Relaxed structures from a DFT study of the reaction AlCl3 → AlCl2* + Cl* (dissociative adsorption) on bare Al(111)

They can include metastable forms and reference structures, such as a clean host or a free molecule. Learned potentials proposed many of the starting structures, and made any amorphous part.

A slab (Al65Cl3), relaxed in r2SCAN+rVV10 with the first 32 atoms held:
68
Lattice="11.281 0 0 -5.6405 9.7696 0 0 0 25" pbc="T T F"
Al 0 1.628 6
Al 2.82 1.628 6
Al 5.641 1.628 6
Al 8.461 1.628 6
Al -1.41 4.071 6
Al 1.41 4.071 6
Al 4.23 4.071 6
Al 7.051 4.071 6
Al -2.82 6.513 6
Al 0 6.513 6
Al 2.82 6.513 6
Al 5.641 6.513 6
Al -4.23 8.956 6
Al -1.41 8.956 6
Al 1.41 8.956 6
Al 4.23 8.956 6
Al 1.41 0.814 8.303
Al 4.23 0.814 8.303
Al 7.051 0.814 8.303
Al 9.871 0.814 8.303
Al 0 3.257 8.303
Al 2.82 3.257 8.303
Al 5.64 3.257 8.303
Al 8.461 3.257 8.303
Al -1.41 5.699 8.303
Al 1.41 5.699 8.303
Al 4.23 5.699 8.303
Al 7.051 5.699 8.303
Al -2.82 8.141 8.303
Al 0 8.141 8.303
Al 2.82 8.141 8.303
Al 5.641 8.141 8.303
Al 0.004 0.004 10.591
Al 2.813 0.02 10.578
Al 5.649 0.002 10.563
Al 8.474 0.007 10.575
Al -1.405 2.443 10.591
Al 1.419 2.447 10.648
Al 4.217 2.434 10.582
Al 7.049 2.449 10.581
Al 0.014 4.869 10.578
Al 2.806 4.877 10.583
Al 5.64 4.884 10.577
Al 8.456 4.885 10.578
Al -1.418 7.323 10.566
Al 1.416 7.333 10.563
Al 4.235 7.322 10.581
Al 7.049 7.323 10.578
Al -0.006 6.532 12.844
Al -1.397 8.941 12.843
Al -0.016 1.619 12.945
Al 5.658 1.621 12.865
Al 8.454 1.628 12.899
Al -1.437 4.082 12.86
Al 4.232 4.071 12.871
Al 7.044 4.071 12.893
Al -2.824 6.512 12.89
Al 2.823 6.532 12.865
Al 5.636 6.508 12.893
Al -4.235 8.927 12.859
Al 1.418 8.959 12.881
Al 4.226 8.951 12.899
Al 2.858 1.608 13.053
Al 1.412 4.113 13.053
Al 0.771 2.075 15.389
Cl 2.859 1.321 15.599
Cl 1.166 4.259 15.601
Cl -0.46 1.361 16.941

A slab (Al65Cl3), relaxed in r2SCAN+rVV10 with the first 32 atoms held:
68
Lattice="11.281 0 0 -5.6405 9.7696 0 0 0 25" pbc="T T F"
Al 0 1.628 6
Al 2.82 1.628 6
Al 5.641 1.628 6
Al 8.461 1.628 6
Al -1.41 4.071 6
Al 1.41 4.071 6
Al 4.23 4.071 6
Al 7.051 4.071 6
Al -2.82 6.513 6
Al 0 6.513 6
Al 2.82 6.513 6
Al 5.641 6.513 6
Al -4.23 8.956 6
Al -1.41 8.956 6
Al 1.41 8.956 6
Al 4.23 8.956 6
Al 1.41 0.814 8.303
Al 4.23 0.814 8.303
Al 7.051 0.814 8.303
Al 9.871 0.814 8.303
Al 0 3.257 8.303
Al 2.82 3.257 8.303
Al 5.64 3.257 8.303
Al 8.461 3.257 8.303
Al -1.41 5.699 8.303
Al 1.41 5.699 8.303
Al 4.23 5.699 8.303
Al 7.051 5.699 8.303
Al -2.82 8.141 8.303
Al 0 8.141 8.303
Al 2.82 8.141 8.303
Al 5.641 8.141 8.303
Al 5.638 0.006 10.568
Al 8.459 0.003 10.581
Al 1.411 2.444 10.586
Al 4.24 2.443 10.583
Al 7.055 2.444 10.584
Al 9.866 2.44 10.572
Al -0.001 4.888 10.573
Al 2.823 4.878 10.573
Al 5.647 4.886 10.585
Al 8.459 4.883 10.577
Al -4.232 7.345 10.587
Al -1.406 7.324 10.572
Al 1.411 7.327 10.579
Al 4.228 7.323 10.575
Al -5.62 9.762 10.585
Al -2.842 9.759 10.612
Al -0.02 1.64 12.859
Al 2.834 1.644 12.877
Al 5.661 1.63 12.892
Al 8.458 1.63 12.895
Al -1.414 4.078 12.884
Al 1.406 4.091 12.883
Al 4.236 4.08 12.899
Al 7.055 4.071 12.898
Al -2.81 6.504 12.869
Al 0.004 6.512 12.893
Al 2.818 6.511 12.891
Al 5.635 6.511 12.877
Al -1.392 8.945 12.863
Al 1.414 8.956 12.89
Al 4.228 8.954 12.87
Al -4.235 8.937 13.114
Al 2.398 1.275 15.428
Cl -4.19 8.997 15.569
Cl 0.962 2.657 16.197
Cl 4.24 1.207 16.482

A slab (Al65Cl3), relaxed in r2SCAN+rVV10 with the first 32 atoms held:
68
Lattice="11.281 0 0 -5.6405 9.7696 0 0 0 25" pbc="T T F"
Al 0 1.628 6
Al 2.82 1.628 6
Al 5.64 1.628 6
Al 8.461 1.628 6
Al -1.41 4.071 6
Al 1.41 4.071 6
Al 4.23 4.071 6
Al 7.051 4.071 6
Al -2.82 6.513 6
Al 0 6.513 6
Al 2.82 6.513 6
Al 5.64 6.513 6
Al -4.23 8.956 6
Al -1.41 8.956 6
Al 1.41 8.956 6
Al 4.23 8.956 6
Al 1.41 0.814 8.303
Al 4.23 0.814 8.303
Al 7.051 0.814 8.303
Al 9.871 0.814 8.303
Al 0 3.257 8.303
Al 2.82 3.257 8.303
Al 5.64 3.257 8.303
Al 8.461 3.257 8.303
Al -1.41 5.699 8.303
Al 1.41 5.699 8.303
Al 4.23 5.699 8.303
Al 7.051 5.699 8.303
Al -2.82 8.141 8.303
Al 0 8.141 8.303
Al 2.82 8.141 8.303
Al 5.64 8.141 8.303
Al 2.824 0.017 10.577
Al 8.459 0.001 10.574
Al 11.276 0 10.563
Al 1.429 2.443 10.622
Al 7.055 2.445 10.575
Al -1.404 2.452 10.574
Al 4.212 2.453 10.599
Al -2.821 4.89 10.583
Al 0.001 4.884 10.592
Al 2.829 4.867 10.622
Al 5.628 4.873 10.577
Al -4.225 7.324 10.564
Al -1.415 7.326 10.583
Al 1.405 7.317 10.573
Al 4.228 7.331 10.563
Al 0 9.765 10.575
Al 5.648 6.538 12.844
Al -4.248 8.938 12.842
Al -0.028 1.617 12.86
Al 5.637 1.63 12.868
Al 8.456 1.628 12.885
Al -1.422 4.071 12.902
Al 1.39 4.083 12.941
Al 7.065 4.069 12.868
Al -2.82 6.512 12.894
Al -0.007 6.522 12.901
Al 2.815 6.544 12.859
Al -1.404 8.943 12.868
Al 1.406 8.959 12.886
Al 4.223 8.959 12.883
Al 2.817 1.582 13.048
Al 4.269 4.098 13.048
Al 2.182 3.625 15.38
Cl 2.563 1.441 15.593
Cl 4.266 4.383 15.592
Cl 0.956 4.336 16.938

A slab (Al65Cl3), relaxed in r2SCAN+rVV10 with the first 32 atoms held:
68
Lattice="11.281 0 0 -5.6405 9.7696 0 0 0 25" pbc="T T F"
Al 0 1.628 6
Al 2.82 1.628 6
Al 5.641 1.628 6
Al 8.461 1.628 6
Al -1.41 4.071 6
Al 1.41 4.071 6
Al 4.23 4.071 6
Al 7.051 4.071 6
Al -2.82 6.513 6
Al 0 6.513 6
Al 2.82 6.513 6
Al 5.641 6.513 6
Al -4.23 8.956 6
Al -1.41 8.956 6
Al 1.41 8.956 6
Al 4.23 8.956 6
Al 1.41 0.814 8.303
Al 4.23 0.814 8.303
Al 7.051 0.814 8.303
Al 9.871 0.814 8.303
Al 0 3.257 8.303
Al 2.82 3.257 8.303
Al 5.64 3.257 8.303
Al 8.461 3.257 8.303
Al -1.41 5.699 8.303
Al 1.41 5.699 8.303
Al 4.23 5.699 8.303
Al 7.051 5.699 8.303
Al -2.82 8.141 8.303
Al 0 8.141 8.303
Al 2.82 8.141 8.303
Al 5.641 8.141 8.303
Al 5.635 0.022 10.575
Al 8.459 0.004 10.566
Al 4.247 2.442 10.643
Al 7.032 2.438 10.577
Al 9.868 2.445 10.577
Al 1.419 2.452 10.576
Al -2.811 4.882 10.569
Al 0.013 4.879 10.583
Al 2.825 4.875 10.593
Al 5.646 4.89 10.574
Al -1.398 7.314 10.559
Al 1.405 7.326 10.578
Al 4.227 7.324 10.558
Al -4.228 7.355 10.591
Al -2.846 9.743 10.586
Al -5.61 9.757 10.592
Al 2.769 1.564 12.837
Al -2.801 6.499 12.849
Al 5.647 6.543 12.846
Al -1.403 8.915 12.828
Al 4.217 8.957 12.846
Al -0.017 1.635 12.864
Al 8.451 1.632 12.866
Al -1.4 4.066 12.887
Al 1.406 4.079 12.906
Al 7.076 4.081 12.861
Al 4.272 4.161 12.916
Al 0.016 6.502 12.888
Al 2.814 6.528 12.889
Al 1.405 8.956 12.864
Al 5.649 1.624 13.075
Al -4.242 8.929 13.253
Al 3.592 2.751 15.026
Cl -4.204 8.975 15.437
Cl 5.46 1.649 15.599
Cl 2.515 3.34 16.73

A slab (Al65Cl3), relaxed in r2SCAN+rVV10 with the first 32 atoms held:
68
Lattice="11.281 0 0 -5.6405 9.7696 0 0 0 25" pbc="T T F"
Al 0 1.628 6
Al 2.82 1.628 6
Al 5.641 1.628 6
Al 8.461 1.628 6
Al -1.41 4.071 6
Al 1.41 4.071 6
Al 4.23 4.071 6
Al 7.051 4.071 6
Al -2.82 6.513 6
Al 0 6.513 6
Al 2.82 6.513 6
Al 5.641 6.513 6
Al -4.23 8.956 6
Al -1.41 8.956 6
Al 1.41 8.956 6
Al 4.23 8.956 6
Al 1.41 0.814 8.303
Al 4.23 0.814 8.303
Al 7.051 0.814 8.303
Al 9.871 0.814 8.303
Al 0 3.257 8.303
Al 2.82 3.257 8.303
Al 5.64 3.257 8.303
Al 8.461 3.257 8.303
Al -1.41 5.699 8.303
Al 1.41 5.699 8.303
Al 4.23 5.699 8.303
Al 7.051 5.699 8.303
Al -2.82 8.141 8.303
Al 0 8.141 8.303
Al 2.82 8.141 8.303
Al 5.641 8.141 8.303
Al 0.007 0.009 10.593
Al 2.807 0.003 10.576
Al 5.637 0.032 10.59
Al 8.466 -0.001 10.557
Al 4.266 2.433 10.586
Al 7.025 2.43 10.591
Al 9.864 2.445 10.574
Al 1.403 2.457 10.643
Al -2.822 4.894 10.569
Al 0.013 4.871 10.577
Al 2.804 4.869 10.575
Al 5.646 4.902 10.559
Al -4.232 7.341 10.583
Al -1.411 7.323 10.576
Al 1.407 7.324 10.566
Al 4.234 7.324 10.578
Al 2.901 1.616 12.838
Al 8.433 1.619 12.847
Al 4.262 4.097 12.828
Al 7.054 4.095 12.849
Al 1.416 8.945 12.845
Al -0.098 1.618 12.917
Al -1.431 4.087 12.861
Al -2.821 6.524 12.887
Al 0.002 6.503 12.866
Al 2.823 6.51 12.864
Al 5.642 6.531 12.888
Al -4.236 8.947 12.907
Al -1.407 8.94 12.862
Al 4.221 8.943 12.889
Al 1.41 4.081 13.074
Al 5.668 1.63 13.255
Al 1.461 1.74 15.028
Cl 5.619 1.657 15.439
Cl 1.479 3.909 15.6
Cl 1.496 0.513 16.731

A slab (Al65Cl3), relaxed in r2SCAN+rVV10 with the first 32 atoms held:
68
Lattice="11.281 0 0 -5.6405 9.7696 0 0 0 25" pbc="T T F"
Al 0 1.628 6
Al 2.82 1.628 6
Al 5.641 1.628 6
Al 8.461 1.628 6
Al -1.41 4.071 6
Al 1.41 4.071 6
Al 4.23 4.071 6
Al 7.051 4.071 6
Al -2.82 6.513 6
Al 0 6.513 6
Al 2.82 6.513 6
Al 5.641 6.513 6
Al -4.23 8.956 6
Al -1.41 8.956 6
Al 1.41 8.956 6
Al 4.23 8.956 6
Al 1.41 0.814 8.303
Al 4.23 0.814 8.303
Al 7.051 0.814 8.303
Al 9.871 0.814 8.303
Al 0 3.257 8.303
Al 2.82 3.257 8.303
Al 5.64 3.257 8.303
Al 8.461 3.257 8.303
Al -1.41 5.699 8.303
Al 1.41 5.699 8.303
Al 4.23 5.699 8.303
Al 7.051 5.699 8.303
Al -2.82 8.141 8.303
Al 0 8.141 8.303
Al 2.82 8.141 8.303
Al 5.641 8.141 8.303
Al 8.446 0.009 10.545
Al 5.633 0.022 10.577
Al -1.405 2.443 10.581
Al 1.431 2.44 10.606
Al 4.244 2.435 10.65
Al 7.028 2.439 10.577
Al -2.8 4.878 10.554
Al 0.027 4.869 10.587
Al 2.833 4.868 10.607
Al 5.651 4.904 10.573
Al -1.394 7.313 10.555
Al 1.412 7.323 10.581
Al 4.247 7.314 10.561
Al 7.029 7.339 10.644
Al -5.621 9.762 10.56
Al -2.83 9.751 10.572
Al -2.744 6.469 12.813
Al 4.164 8.994 12.768
Al 2.761 1.523 12.911
Al -0.016 1.606 12.893
Al 8.439 1.649 12.86
Al -1.378 4.046 12.89
Al 1.423 4.063 12.926
Al 7.092 4.102 12.855
Al 4.29 4.176 12.915
Al 0.037 6.497 12.89
Al 2.831 6.54 12.893
Al -1.416 8.904 12.855
Al 1.382 8.965 12.86
Al 5.66 6.538 13.007
Al -4.241 8.926 13.004
Al 5.638 1.63 13.063
Al 3.625 2.787 15.036
Cl 6.312 7.753 15.034
Cl 5.512 1.702 15.602
Cl 2.582 3.367 16.77

A slab (Al65Cl3), relaxed in r2SCAN+rVV10 with the first 32 atoms held:
68
Lattice="11.281 0 0 -5.6405 9.7696 0 0 0 25" pbc="T T F"
Al 0 1.628 6
Al 2.82 1.628 6
Al 5.64 1.628 6
Al 8.461 1.628 6
Al -1.41 4.071 6
Al 1.41 4.071 6
Al 4.23 4.071 6
Al 7.051 4.071 6
Al -2.82 6.513 6
Al 0 6.513 6
Al 2.82 6.513 6
Al 5.64 6.513 6
Al -4.23 8.956 6
Al -1.41 8.956 6
Al 1.41 8.956 6
Al 4.23 8.956 6
Al 1.41 0.814 8.303
Al 4.23 0.814 8.303
Al 7.051 0.814 8.303
Al 9.871 0.814 8.303
Al 0 3.257 8.303
Al 2.82 3.257 8.303
Al 5.64 3.257 8.303
Al 8.461 3.257 8.303
Al -1.41 5.699 8.303
Al 1.41 5.699 8.303
Al 4.23 5.699 8.303
Al 7.051 5.699 8.303
Al -2.82 8.141 8.303
Al 0 8.141 8.303
Al 2.82 8.141 8.303
Al 5.64 8.141 8.303
Al 0.018 0.004 10.6
Al 5.639 0.035 10.588
Al 8.466 0.003 10.556
Al 1.404 2.444 10.63
Al 4.269 2.433 10.597
Al 7.026 2.431 10.595
Al 9.863 2.446 10.579
Al 0.002 4.876 10.575
Al 2.815 4.876 10.574
Al 5.647 4.893 10.562
Al 8.458 4.886 10.573
Al -1.404 7.32 10.566
Al 1.407 7.32 10.567
Al 4.229 7.323 10.569
Al -4.231 7.352 10.579
Al -2.841 9.767 10.581
Al 2.882 1.646 12.841
Al 8.437 1.625 12.849
Al -1.401 8.938 12.83
Al 1.419 8.944 12.841
Al -0.084 1.649 12.913
Al -1.426 4.092 12.89
Al 1.407 4.072 12.92
Al 4.248 4.104 12.86
Al 7.051 4.093 12.856
Al -2.813 6.518 12.865
Al 0.004 6.497 12.878
Al 2.816 6.504 12.877
Al 5.635 6.525 12.865
Al 4.219 8.945 12.859
Al -4.232 8.933 13.071
Al 5.665 1.629 13.238
Al 1.457 1.518 15.039
Cl 5.606 1.648 15.424
Cl -4.165 9.116 15.593
Cl 1.475 2.717 16.762
